DFT results

| Compound | Space group | Case | Method | Result |
|---|---|---|---|---|
| BeV2O6 | C2 | N substituting for O (site 3 of 3), 4.17% N | DFT-PBEsol | cell spin magnetic moment 1 Bohr magnetons; max. atomic spin moment ms 0.556 Bohr magnetons |
| Hg₃BeS₄(100) surface | I4̄2m | 5.6 Å thick film | DFT-r2SCAN | electron affinity (EA) 4.98 eV |